r2SCAN+rVV10//rev-vdW-DF2 run on atomic Al adsorbed on Mo(110) precovered with 14.3 Al per nm², 1.75 nm² cell (remark: the same calculation in rev-vdW-DF2 missed its lab check on clean surfaces; the clean surface's cell may differ in width) finished: change in adsorption energy from the clean surface (positive if weaker) = 0.40 eV
RPBE//rev-vdW-DF2 run on reaction Al(CH3)* → Al* + CH3* on Al-terminated Al3Ti(110) precovered with 10.7 C per nm², 1.4 nm² cell (remark: the surface itself rearranges; the layer rearranges into a lower form than its reference; the layer has a lower arrangement that the search missed; the saddle has no imaginary mode on a rigid slab; may include a further rebuilding of the surface) finished: reverse activation barrier from the separately adsorbed products = 0.64 eV
DFT-r2SCAN run on β-Si3N4(0001) carrying 6.0 NH2 and 6.0 NH per nm² and 2.7 nm⁻² of added HCl, one impact of a neutral 50 eV Ar atom, incident along the normal, on a line that passes 1.67 Å from Cl 1.9 Å above the top and 1.51 Å from H 0.5 Å above the top, slab at 0 K, at the moment of the greatest force on the projectile (remark: not checked against measurements; one trajectory, not a mean) finished: potential energy (relative to the slab at rest and the projectile far away) = 12.55 eV
HISS run on Si dangling bond (backed by three Si) with B in place of the Si near the interface of SiO2 on Si0.75Ge0.25(001) strained to Si, 0.8 Å into the Si0.75Ge0.25 from interface 2 (remark: one site in one model; not checked against measurements) finished: passivation reaction energy (negative if exothermic) exchanging atoms with α-rhombohedral B and Si (Fermi level at mid-gap of Si0.75Ge0.25) = 0.92 eV
optB88-vdW//rev-vdW-DF2 run on SiH4* → SiH3* + H* step on ruthenium(0001) carrying 3.1 preadsorbed N,N'-dimethylacetamidinate (Me-amd) ligands per nm², 1.59 nm² cell, Me-amd: N,N'-dimethylacetamidinate (remark: the same calculation in rev-vdW-DF2 missed its lab check on clean surfaces' barriers; any barrier to entering the layer is left out) finished: energy of the transition state relative to the gas-phase reactant = -1.54 eV
DFT-HSE06 run on monoclinic hafnium oxide in No. 14, pair made of a S-on-O substitution and a Si-on-Hf substitution, charge +1, spin 1/2, on the O site with 4 Hf at a mean 2.20 Å, about C1 symmetry (remark: this charge is never the stable one) finished: net spin on all the Hf atoms = 0.03 electrons, net spin on all the O atoms = 0.48 electrons, net spin on all the S atoms = 0.49 electrons, net spin on all the Si atoms = -0.01 electrons
PBE0-D3(BJ) run on gas-phase reaction LaCp2(SiH3) → LaCp2 + SiH3 (remark: not checked against measurements) finished: reaction entropy at 298 K and 1 bar = 160 J/(mol K)
DFT-r2SCAN run on α-quartz SiO2 in P3221, S on O's site next to Sn on Si's site, net spin 0 μB at charge +2 and 1 μB at charge +1, in a metastable form at charge +1 (remark: it has rearranged away from the named sites; one charge is never the lowest (negative U); one vibration describes it poorly; such values missed their lab check) finished: Huang Rhys factor (charge +2, from the geometry of charge +1) = 56, effective phonon energy (charge +2, along the +2/+1 configuration coordinate) = 20 meV, Huang Rhys factor (charge +1, from the geometry of charge +2) = 98, effective phonon energy (charge +1, along the +2/+1 configuration coordinate) = 15 meV, emission width at 0 K (electron capture at charge +2) = 0.56 eV
r2SCAN+rVV10//rev-vdW-DF2 run on HfBr4 adsorbed on Hf/N-terminated HfN(100) (remark: the same calculation in rev-vdW-DF2 missed its lab check on binding energies) finished: harmonic free energy of adsorption at 10 Pa (200 °C) = -3.70 eV, harmonic free energy of adsorption at 10 Pa (300 °C) = -3.41 eV, harmonic free energy of adsorption at 10 Pa (400 °C) = -3.13 eV
harmonic transition-state theory on RPBE//rev-vdW-DF2 run on H transfer to the surface (SiH3N(CH3)2* → SiH2N(CH3)2* + H*) on the Si-terminated (112) slab of tetragonal MoSi2 with a preadsorbed Cl layer of 8.1 atoms nm⁻², 1.24 nm² cell (remark: the layer has a lower arrangement that the search missed; the saddle has no imaginary mode on a rigid slab; the surface itself rearranges; may include a further rebuilding of the surface; may be too fast, as any rise to the separated fragments isn't counted) finished: log10 of the reaction probability per collision from the gas (300 °C, if the layer doesn't block it) = -26.6
r2SCAN ΔSCF run on amorphous Al2O3 sandwiched between Mo(110) electrodes with 6.2 additional O atoms/nm², added C atom (bonded to 1 Al at 1.89 Å and 4 Mo at 2.01 to 2.34 Å; 0.9 Å outside the electrode's outer plane) at C on O's site (0.9 Å outside the electrode's outer plane) in a stack (remark: atoms' shifts narrowly missed their lab check; one small model of the interface; the stack has a lower, rebuilt form; includes a wider rearrangement of the stack; atoms move off their sites; the oxide's binding energies are probably too high) finished: core-level C 1s binding energy (from the Fermi level, calibrated to one measured line) = 282.12 eV
LAK on r2SCAN geometries run on amorphous In-Ga-Zn oxide (In:Ga:Zn = 2:1:3), O atom (bonded to 2 In and 2 Zn; 3.22 Å from the defect) at an O vacancy holding one H (charge -1; as H on metal; the missing O was bonded to 1 Ga and 3 Zn; nearest metals Ga at 1.8 Å, Zn at 1.9 Å, Zn at 2.5 Å, Zn at 2.9 Å and Zn at 3.3 Å) (remark: such values missed their lab check; a learned potential made the glass; it may ionize in a larger cell; metals trap two of the electrons, and in HSE06 such forms are almost never as stable as charge +1) finished: quadrupole coupling C_Q of ¹⁷O = 2.55 MHz